Calculated properties

cubic Rb2LiGdCl6 in Fm-3m, #225 | DFT-PBE | largest atomic moment: 6.88 μB | magnetisation: 0.28 T | lead of parallel spins over the best other order: 0.0 meV per magnetic atom
orthorhombic TaVMn in Imma, #74 | DFT-r2SCAN | energy of formation: -0.17 eV/atom